DFT results

* NaLa(CO3)2 in Pmc2_1: DFT-PBE volume 13.3 Å³/atom